Calculated properties

We ran transition-state theory with Eckart tunneling on ωB97M-V//ωB97X-D3(BJ) on the metathesis reaction SnCl₂ + SiH₂I₂ → SnClI + SiH₂ClI in the gas phase (remark: not checked against measurements) and found that its log10 of the rate constant in cm³ molecule⁻¹ s⁻¹ (100 °C, high-pressure limit) is -20.8, its log10 of the rate constant in cm³ molecule⁻¹ s⁻¹ (200 °C, high-pressure limit) is -19.7, its log10 of the rate constant in cm³ molecule⁻¹ s⁻¹ (300 °C, high-pressure limit) is -18.9 and its log10 of the rate constant in cm³ molecule⁻¹ s⁻¹ (400 °C, high-pressure limit) is -18.3.

We ran transition-state theory with Eckart tunneling on ωB97M-V//ωB97X-D3(BJ) on the gas-phase reaction SiCl(CH₃)₂(OH) + H₂O → SiCl(CH₃)(OH)₂ + CH₄ (remark: this method missed its lab check on rates) and found that its log10 of the rate constant in cm³ molecule⁻¹ s⁻¹ (100 °C, high-pressure limit) is -37.2, its log10 of the rate constant in cm³ molecule⁻¹ s⁻¹ (200 °C, high-pressure limit) is -32.5, its log10 of the rate constant in cm³ molecule⁻¹ s⁻¹ (300 °C, high-pressure limit) is -29.4 and its log10 of the rate constant in cm³ molecule⁻¹ s⁻¹ (400 °C, high-pressure limit) is -27.2.

We ran transition-state theory with Eckart tunneling on ωB97M-V//ωB97X-D3(BJ) on the gas-phase ligand exchange Cu(dmap)2 + SiH2I2 → Cu(dmap)I + SiH2IOCH(CH2N(CH3)2)(CH3) (dmap: 1-dimethylamino-2-propoxide) (remark: not checked against measurements; part of the path wasn't followed, so the barrier may be higher; overstated, as the saddle lies below the reactants) and found that its log10 of the rate constant in cm³ molecule⁻¹ s⁻¹ (100 °C, high-pressure limit) is -9.8, its log10 of the rate constant in cm³ molecule⁻¹ s⁻¹ (200 °C, high-pressure limit) is -10.6, its log10 of the rate constant in cm³ molecule⁻¹ s⁻¹ (300 °C, high-pressure limit) is -11.6 and its log10 of the rate constant in cm³ molecule⁻¹ s⁻¹ (400 °C, high-pressure limit) is -12.3.

When the gas-phase reaction Si(CH₃)₄ + CH₃OH → Si(CH₃)₃(OCH₃) + CH₄ is calculated with transition-state theory with Eckart tunneling on ωB97M-V//ωB97X-D3(BJ) (remark: this method missed its lab check on rates), the log10 of the rate constant in cm³ molecule⁻¹ s⁻¹ (100 °C, high-pressure limit) is -39.8, the log10 of the rate constant in cm³ molecule⁻¹ s⁻¹ (200 °C, high-pressure limit) is -34.3, the log10 of the rate constant in cm³ molecule⁻¹ s⁻¹ (300 °C, high-pressure limit) is -30.7 and the log10 of the rate constant in cm³ molecule⁻¹ s⁻¹ (400 °C, high-pressure limit) is -28.1.

When the gas-phase protolysis SiH(N(CH3)2)3 + HI → SiHI(N(CH3)2)2 + HN(CH3)2 is calculated with transition-state theory with Eckart tunneling on ωB97M-V//ωB97X-D3(BJ) (remark: this method missed its lab check on rates; overstated, as the saddle lies below the reactants), the log10 of the rate constant in cm³ molecule⁻¹ s⁻¹ (100 °C, high-pressure limit) is -12.9, the log10 of the rate constant in cm³ molecule⁻¹ s⁻¹ (200 °C, high-pressure limit) is -13.2, the log10 of the rate constant in cm³ molecule⁻¹ s⁻¹ (300 °C, high-pressure limit) is -13.3 and the log10 of the rate constant in cm³ molecule⁻¹ s⁻¹ (400 °C, high-pressure limit) is -13.4.

We ran transition-state theory with Eckart tunneling on r2SCAN-D4//ωB97X-D3(BJ) on the formation of SiH₂I and SiCl₃I from SiH₂I₂ and SiCl₃ via gas-phase abstraction and found that its log10 of the rate constant in cm³ molecule⁻¹ s⁻¹ (100 °C, high-pressure limit) is -14.4, its log10 of the rate constant in cm³ molecule⁻¹ s⁻¹ (200 °C, high-pressure limit) is -14.4, its log10 of the rate constant in cm³ molecule⁻¹ s⁻¹ (300 °C, high-pressure limit) is -14.4 and its log10 of the rate constant in cm³ molecule⁻¹ s⁻¹ (400 °C, high-pressure limit) is -14.3.

We ran transition-state theory with Eckart tunneling on CCSD(T)//ωB97X-D3(BJ) (ωB97X-V for some structures) on the reaction NiCl₂(g) + SiHCl₃(g) → Ni(SiCl₃)Cl(g) + HCl(g) (remark: not checked against measurements; a large T1 diagnostic; needs a change of spin, so may be far slower; another path, which needs no crossing of spins, may set the rate; its basis overbinds saddles with such heavy atoms, so the barrier is probably too low) and found that its log10 of the rate constant in cm³ molecule⁻¹ s⁻¹ (100 °C, singlet path, high-pressure limit) is -18.9, its log10 of the rate constant in cm³ molecule⁻¹ s⁻¹ (200 °C, singlet path, high-pressure limit) is -17.7, its log10 of the rate constant in cm³ molecule⁻¹ s⁻¹ (300 °C, singlet path, high-pressure limit) is -16.9 and its log10 of the rate constant in cm³ molecule⁻¹ s⁻¹ (400 °C, singlet path, high-pressure limit) is -16.4.

We ran transition-state theory with Eckart tunneling on ωB97M-V//ωB97X-D3(BJ) on the reaction RhCl(PF₃)₂(g) + SiHCl₃(g) → Rh(SiCl₃)(PF₃)₂(g) + HCl(g) (remark: not checked against measurements; overstated, as the saddle lies below the reactants) and found that its log10 of the rate constant in cm³ molecule⁻¹ s⁻¹ (100 °C, high-pressure limit) is -14.8, its log10 of the rate constant in cm³ molecule⁻¹ s⁻¹ (200 °C, high-pressure limit) is -14.9, its log10 of the rate constant in cm³ molecule⁻¹ s⁻¹ (300 °C, high-pressure limit) is -14.9 and its log10 of the rate constant in cm³ molecule⁻¹ s⁻¹ (400 °C, high-pressure limit) is -14.9.

When the gas-phase reaction Ru(C2H5)Cp(CO)2 + Si(NH2)(OSiH3)3 → Ru(NH2)Cp(CO)2 + Si(OSiH3)3(CH2CH3) (second reactant: a molecular model of an amino group on oxide; surface modeled: silicon oxynitride) is calculated with transition-state theory with Eckart tunneling on ωB97M-V//ωB97X-D3(BJ) (remark: not checked against measurements; part of the path wasn't followed, so the barrier may be higher), the log10 of the rate constant in cm³ molecule⁻¹ s⁻¹ (100 °C, high-pressure limit) is -51.4, the log10 of the rate constant in cm³ molecule⁻¹ s⁻¹ (200 °C, high-pressure limit) is -44.4, the log10 of the rate constant in cm³ molecule⁻¹ s⁻¹ (300 °C, high-pressure limit) is -39.8 and the log10 of the rate constant in cm³ molecule⁻¹ s⁻¹ (400 °C, high-pressure limit) is -36.6.

When the addition reaction VOCl₃ + HI → V(OH)Cl₃I in the gas phase is calculated with transition-state theory with Eckart tunneling on PBE0-D3(BJ)//ωB97X-D3(BJ) (remark: not checked against measurements; may be far slower at low pressure), the log10 of the rate constant in cm³ molecule⁻¹ s⁻¹ (100 °C, high-pressure limit) is -25.2, the log10 of the rate constant in cm³ molecule⁻¹ s⁻¹ (200 °C, high-pressure limit) is -22.7, the log10 of the rate constant in cm³ molecule⁻¹ s⁻¹ (300 °C, high-pressure limit) is -21.1 and the log10 of the rate constant in cm³ molecule⁻¹ s⁻¹ (400 °C, high-pressure limit) is -19.9.

When the gas-phase silylation Sc(Me-amd)Cp2 + Si2H6 → Sc(SiH3)Cp2 + SiH3N(C(CH3)(NCH3))(CH3) (Me-amd: N,N'-dimethylacetamidinate) is calculated with transition-state theory with Eckart tunneling on PBE0-D3(BJ)//ωB97X-D3(BJ) (remark: not checked against measurements; part of the path wasn't followed, so the barrier may be higher), the log10 of the rate constant in cm³ molecule⁻¹ s⁻¹ (100 °C, high-pressure limit) is -29.1, the log10 of the rate constant in cm³ molecule⁻¹ s⁻¹ (200 °C, high-pressure limit) is -26.6, the log10 of the rate constant in cm³ molecule⁻¹ s⁻¹ (300 °C, high-pressure limit) is -24.9 and the log10 of the rate constant in cm³ molecule⁻¹ s⁻¹ (400 °C, high-pressure limit) is -23.7.

When the gas-phase silylation Ti(CH3)2Cp2 + SiH4 → Ti(SiH3)(CH3)Cp2 + CH4 is calculated with transition-state theory with Eckart tunneling on PBE0-D3(BJ)//ωB97X-D3(BJ) (remark: not checked against measurements), the log10 of the rate constant in cm³ molecule⁻¹ s⁻¹ (100 °C, high-pressure limit) is -28.4, the log10 of the rate constant in cm³ molecule⁻¹ s⁻¹ (200 °C, high-pressure limit) is -25.5, the log10 of the rate constant in cm³ molecule⁻¹ s⁻¹ (300 °C, high-pressure limit) is -23.6 and the log10 of the rate constant in cm³ molecule⁻¹ s⁻¹ (400 °C, high-pressure limit) is -22.2.

When the gas-phase reaction HfCp2Cl2 + Si(OSiH3)3 → HfCp2Cl + SiCl(OSiH3)3 (second reactant: a molecular model of an E′ centre, which is a threefold Si with an unpaired electron; surface modeled: silica) is calculated with transition-state theory with Eckart tunneling on PW6B95-D3(BJ)//ωB97X-D3(BJ) (remark: not checked against measurements; strong spin-orbit coupling is left out), the log10 of the rate constant in cm³ molecule⁻¹ s⁻¹ (100 °C, high-pressure limit) is -17.3, the log10 of the rate constant in cm³ molecule⁻¹ s⁻¹ (200 °C, high-pressure limit) is -17.2, the log10 of the rate constant in cm³ molecule⁻¹ s⁻¹ (300 °C, high-pressure limit) is -17.2 and the log10 of the rate constant in cm³ molecule⁻¹ s⁻¹ (400 °C, high-pressure limit) is -17.1.

When the gas-phase reaction MoOCl₄ + CH₃CH₂OH → MoO(CH₃CH₂O)Cl₃ + HCl is calculated with transition-state theory with Eckart tunneling on r2SCAN-D4//ωB97X-D3(BJ) (remark: the same calculation in ωB97M-V missed its lab check on rates), the log10 of the rate constant in cm³ molecule⁻¹ s⁻¹ (100 °C, high-pressure limit) is -13.4, the log10 of the rate constant in cm³ molecule⁻¹ s⁻¹ (200 °C, high-pressure limit) is -13.7, the log10 of the rate constant in cm³ molecule⁻¹ s⁻¹ (300 °C, high-pressure limit) is -13.9 and the log10 of the rate constant in cm³ molecule⁻¹ s⁻¹ (400 °C, high-pressure limit) is -14.0.

We ran transition-state theory with Eckart tunneling on PW6B95-D3(BJ)//ωB97X-D3(BJ) on the gas-phase insertion RhH(CO)4 + SiHCl → Rh(SiH2Cl)(CO)4 (remark: the same calculation in ωB97M-V missed its lab check on rates; may be far slower at low pressure) and found that its log10 of the rate constant in cm³ molecule⁻¹ s⁻¹ (100 °C, high-pressure limit) is -10.6, its log10 of the rate constant in cm³ molecule⁻¹ s⁻¹ (200 °C, high-pressure limit) is -11.3, its log10 of the rate constant in cm³ molecule⁻¹ s⁻¹ (300 °C, high-pressure limit) is -11.8 and its log10 of the rate constant in cm³ molecule⁻¹ s⁻¹ (400 °C, high-pressure limit) is -12.1.

We ran transition-state theory with Eckart tunneling on r2SCAN-D4//ωB97X-D3(BJ) on the gas-phase reaction TiF₄ + PH₃ → Ti(PH₂)F₃ + HF (remark: the same calculation in ωB97M-V missed its lab check on rates) and found that its log10 of the rate constant in cm³ molecule⁻¹ s⁻¹ (100 °C, high-pressure limit) is -33.2, its log10 of the rate constant in cm³ molecule⁻¹ s⁻¹ (200 °C, high-pressure limit) is -28.9, its log10 of the rate constant in cm³ molecule⁻¹ s⁻¹ (300 °C, high-pressure limit) is -26.0 and its log10 of the rate constant in cm³ molecule⁻¹ s⁻¹ (400 °C, high-pressure limit) is -24.0.

When the gas-phase oxidative addition Ir(hfac)(CO) + N2H4 → Ir(hfac)(NH2)2(CO) (hfac: hexafluoroacetylacetonate) is calculated with transition-state theory with Eckart tunneling on r2SCAN-D4//ωB97X-D3(BJ) (remark: the same calculation in ωB97M-V missed its lab check on rates; spin-contaminated; overstated, as the saddle lies below the reactants; may be far slower at low pressure), the log10 of the rate constant in cm³ molecule⁻¹ s⁻¹ (100 °C, high-pressure limit) is -9.4, the log10 of the rate constant in cm³ molecule⁻¹ s⁻¹ (200 °C, high-pressure limit) is -9.5, the log10 of the rate constant in cm³ molecule⁻¹ s⁻¹ (300 °C, high-pressure limit) is -10.0 and the log10 of the rate constant in cm³ molecule⁻¹ s⁻¹ (400 °C, high-pressure limit) is -10.5.

We ran transition-state theory with Eckart tunneling on ωB97M-V//ωB97X-D3(BJ) on the gas-phase protolysis Mo((CH3)3CN)2(N(CH3)2)2 + CH3OH → Mo((CH3)3CN)2(N(CH3)2)(CH3O) + HN(CH3)2 (remark: this method missed its lab check on rates) and found that its log10 of the rate constant in cm³ molecule⁻¹ s⁻¹ (100 °C, high-pressure limit) is -16.7, its log10 of the rate constant in cm³ molecule⁻¹ s⁻¹ (200 °C, high-pressure limit) is -16.5, its log10 of the rate constant in cm³ molecule⁻¹ s⁻¹ (300 °C, high-pressure limit) is -16.4 and its log10 of the rate constant in cm³ molecule⁻¹ s⁻¹ (400 °C, high-pressure limit) is -16.2.